Task: estimate the DFT (PBEsol) result for potassium silver thallium iodide (K2AgTlI4) [P2/m].
Answer: formation enthalpy -1.0 eV/atom

Q: What does DFT (r2SCAN) give for the Ti-Pt-Al compound Ti2PtAl3 [R-3m]?
A: The formation enthalpy is -0.7 eV/atom.

Task: estimate the WC result for Li5Se [P-62m] (remark: doubtful: it includes the strain energy of another functional's geometry).
Answer: formation enthalpy -0.5 eV/atom

Task: estimate the DFT (PBEsol) result for SrYSi [I4/mmm].
Answer: bulk modulus B 44 GPa

Task: estimate the N12 result for the Cd-Cu compound CdCu [P4/mmm].
Answer: frequency of the lowest Γ-point optical mode (negative values denote imaginary frequencies) 168.0 1/cm

Task: estimate the DFT (PBEsol) result for cesium aluminum hydride (Cs2AlH5) [P4/mmm] (remark: doubtful).
Answer: mh* (harmonic average over directions) 0.866 m_e

Q: What does hybrid DFT (HSE06) give for SiN [Pnnm]?
A: The computed band gap Eg is 2.7 eV.

Task: estimate the SevenNet-l3i5 (machine-learned potential) result for sodium copper gallium fluoride (Na2CuGaF6) [C2/m].
Answer: frequency of the lowest Γ-point optical mode (negative values denote imaginary frequencies) 15.56 1/cm

Task: estimate the r2SCAN+SOC result for Nb2Zr4B3C [C2].
Answer: V/N 16 Å^3/atom

Q: What does hybrid DFT (HSE06) give for the Mg-Sc-Sn compound Mg2ScSn [P4/mmm] (pressurized to 6 GPa)?
A: The frequency of the lowest Γ-point optical mode (negative values denote imaginary frequencies) is 162.9 1/cm.

Task: estimate the PBE0 result for PbHg4Se2Te3 [R3m].
Answer: V/N 35 Å^3/atom

Task: estimate the HISS result for rubidium palladium copper chloride (Rb2PdCuCl6) [Fm-3m].
Answer: computed band gap Eg 0.0 eV